Within LDA, Fe2Au5Si [Pbam] (remark: not the ground state; doubtful: it includes the strain energy of another functional's geometry) is found to have a formation energy from the elements of 0.2 eV atom⁻¹.
SnGe8C [R3m] was studied in PBEsol (remark: doubtful: the k-mesh, or the interpolation on it, may be too coarse), where its average DOS within approximately ±0.2 eV of the Fermi level equals 0.105 states/eV per atom.